Measurements on unstrained SZn (2H, P63mc) find a band gap of 3.91 eV (2 K, gap at Gamma). According to mTASK, wurtzite SZn (+1.5% shear, axes [0001] and [11-20]) has a theoretical minimum direct band gap of 4.212 eV.